Computed values

bixbyite In2O3 [Ia-3], N on O's site next to Si on In's site, charge +1, spin 1/2, on the In site with 6 O at a mean 2.19 Å, about C1 symmetry / PBEsol on HSE06 geometries (remark: this charge is never the stable one) / summed spin population Σρ(In): -0.01 electrons / summed spin population Σρ(N): 0.84 electrons / summed spin population Σρ(O): 0.17 electrons / summed spin population Σρ(Si): 0.00 electrons